Calculated properties

DFT-r2SCAN predicts that bismuth incorporated on the titanium sublattice (Bi_Ti) in anatase TiO₂ (net spin 1 μB at charge 0 and 0 μB at charge -1) (remark: one charge is never the lowest (negative U); the host also self-traps holes; such energies were too low in their lab check) has a vertical transition energy for radiative hole capture, initial charge state -1 of 0.92 eV and an E_abs for hole photoemission to the valence band from q = 0 (vertical) of 2.47 eV.
r2SCAN on HSE06 geometries gives In on Sn's site in rutile SnO2 (P42/mnm) (charge +1, spin 1, about C2v symmetry, nucleus: Sn with 6 O at 2.04 to 2.07 Å, 4.76 Å from the atom with the most spin, mean of 2 alike) (remark: the isotropic part lacks core polarization) an a_iso(¹¹⁹Sn) of 9.64 MHz and an axial component b of the tin-119 hyperfine tensor (A∥ = A_iso + 2b) of 0.17 MHz.